DFT results

Task: estimate the PW91 result for ordered Cd$_{0.75}$Hg$_{0.25}$Se$_{0.75}$S$_{0.25}$ [Pm, monoclinic] (remark: doubtful: it includes the strain energy of another functional's geometry).
Answer: mixing energy relative to Cd$_3$HgSe$_4$ and Cd$_3$HgS$_4$ in the Pm structure -0.148 meV/atom